DFT (PBEsol) gives the point defect F_O in cuprite (Cu2O) (1-in-8 replacement) a lattice parameter a of 4.262 Å, a doped-site bond distance d_avg, averaged over the 4 nearest neighbours of 1.987 Å and a relative change in volume per atom of 2.736 %.